Task: estimate the transition-state theory on r2SCAN+rVV10 result for the reaction As-Se + HCl → As-Cl + H-Se of one molecule with one As-Se bond in a-As2Se3 (at one 2.42 Å bond picked for a low transition state, with the attacked As bonded to 3 Se, and the leaving Se to 2 As at an angle of 105° to the bond) (remark: not checked against measurements; a learned potential made the glass; may be several orders of magnitude too high; the attacked bond doesn't fully break; no tunnelling or back reaction).
Answer: lg k at 25 °C (rate constant k in s⁻¹, reactant molecule already beside the bond) 1.7 and log₁₀ k_eff (effective rate per bond in s⁻¹, equilibrium with 1 bar gas, 25 °C) 0.5

Task: estimate the optB86b-vdW result for MoSe2 multilayer (5 layers, AbA/BcB/AbA/BcB/CaC stacking, bottom to top) (sites lettered from the bottom, anions in capitals) (remark: not checked against measurements; sensitive to the choice of valence shells).
Answer: separation of the closest atomic planes of layers 1 and 2 (numbered bottom to top) 3.167 Å, separation of the closest atomic planes of layers 2 and 3 (numbered bottom to top) 3.169 Å, separation of the closest atomic planes of layers 3 and 4 (numbered bottom to top) 3.169 Å and separation of the closest atomic planes of layers 4 and 5 (numbered bottom to top) 3.168 Å

Task: estimate the r²SCAN result for O1 Zn1 (P6_3mc, No. 186) (wurtzite structure, in biaxial tension in (11-20), equal strains in the plane, free along its normal).
Answer: mean in-plane true stress σ_∥ (biaxial ε = 15%) 18.0 GPa and mean in-plane true stress σ_∥ (biaxial ε = 16%) 18.7 GPa

Q: What does PBEsol (partly with r2SCAN force constants) + T-matrix give for a substitutional La impurity at the Al site (LaAl) in w-AlN (neutral) (remark: not checked against measurements; from a small supercell, whose images affect the defect strongly)?
A: The frequency of the lowest phonon-scattering resonance, sharp or broad, determined from scattering phase shifts is 2.6 THz.

Task: estimate the r2SCAN ΔSCF on r2SCAN+rVV10 geometries result for a Si atom (in SiH3; bonded to 3 H, and to As of the surface) of the adsorbed product of the step SiH3(NiPr2) → SiH3* + NiPr2* on clean GaAs(110) (coverage 0.74 per nm²) (remark: its lab check passed, but had no case like this; the product may have lower forms).
Answer: Si 2p3/2 core-level binding energy (CLBE, from the surface's pre-adsorption vacuum level, aligned to one measured peak) 105.45 eV

Task: estimate the binary-encounter-Bethe (BEB) theory on G0W0 levels//ωB97X-D3(BJ) result for gaseous SiCl2 (name: silicon dichloride) (remark: not checked against measurements).
Answer: incident electron energy at maximum ionization cross section 64 eV

Q: What does HSE give for an Al–vacancy defect pair (AlHf–VO) in ferroelectric orthorhombic HfO2 (charge +2, spin 1/2, on the O site with 4 Hf at a mean 2.18 Å, about C1 symmetry, nucleus: O with 3 Hf at 2.05 to 2.25 Å, 2.62 Å from the atom with the most spin) (remark: the electron may be partly the host's own)?
A: The smallest-magnitude principal value of the ¹⁷O hyperfine tensor is -4.33 MHz, the intermediate-magnitude principal value of the ¹⁷O hyperfine tensor is -4.60 MHz, the ¹⁷O A-tensor eigenvalue of largest magnitude is -36.7 MHz and the core spin-polarisation contribution to A_iso(¹⁷O) is 8.96 MHz.

Q: What does HSE give for an Al atom (bonded to 4 O at 1.74 to 1.89 Å; 2.6 Å from the defect's centre; 2.2 Å into the amorphous Al2O3 from the interface) at interstitial O (charge 0; 1.4 Å into the amorphous Al2O3 from the interface) in a stack of a-Al2O3/a-InGaZn4O7 stack (remark: one small model of the interface; includes a wider rearrangement of the stack; atoms move off their sites)?
A: The ground-state intrinsic atomic orbital charge q_IAO of Al is 1.37 e.